Calculated properties

| Compound | System | Functional | Remark | Log10 of the uptake rate on NH-covered TiN over that on SiO2 (250 °C) | Log10 of the uptake rate on NH-covered TiN over that on SiO2 (550 °C) |
|---|---|---|---|---|---|
| TiN(111), with a full layer of NH in the places of the next N versus amorphous SiO2 with 4.1 OH per nm² | initial uptake of MoCl5 with no inhibitor, precursor at 10 Pa | transition-state theory on rev-vdW-DF2//r2SCAN+rVV10 (no better than guessing on published processes) | this method missed its lab check on sticking probabilities; first steps on ideal surfaces, not a film's selectivity; one patch of a glass that a learned potential made; the slab has a lower form; this approach missed its lab check on selectivity; uptake on NH-covered TiN may be too high; uptake on SiO2 may be too low | 2 | -0.2 |